First-principles data

| compound | case | functional | remark | result |
|---|---|---|---|---|
| TiSi2(131) (C54 structure) with mixed Si/Ti termination and subsurface interstitial C | axes a < b < c, 1.4 C atoms/nm², most stable site 2.15–4.3 Å below the surface | rev-vdW-DF2 | - | maximum displacement of the host atoms 0.27 angstrom; host-lattice strain energy 1.00 eV |
| N-terminated ε-TaN(10-11) with subsurface interstitial F | least tightly bound of 8 adsorbed F per cell (9.5 per nm²), incorporated at its most favorable site 2.15 to 4.3 Å into the slab, with the others kept on the surface | rev-vdW-DF2 | - | maximum host-atom displacement induced by all F atoms in the cell 0.29 angstrom; host-lattice strain energy per cell due to all F atoms 2.37 eV |
| TS geometry for migration of atomic fluorine into the TaSi2(10-12) surface terminated by Si | the weakest-bound atom of a 4.9 F atoms/nm² adlayer (5 per cell), others kept on the surface, between its most stable site within 2.15 Å below the surface and that 2.15–4.3 Å deep | rev-vdW-DF2 | the saddle leads to a state with a displaced host atom | maximum host-atom displacement induced by all F atoms in the cell 2.45 angstrom; host-lattice strain energy per cell due to all F atoms 3.94 eV |
| TS for O penetration into the Si/Ti-terminated Ti5Si3(0001) surface | most weakly bound O adatom at a coverage of 10.4 atoms/nm² (5 per cell), the rest remaining adsorbed, between its most stable surface site and its most stable subsurface site within 2.15 Å of the surface | rev-vdW-DF2 | the saddle leads to a state with another adatom moved | maximum host-atom displacement induced by all O atoms in the cell 0.78 angstrom; host-lattice strain energy per cell due to all O atoms 2.40 eV |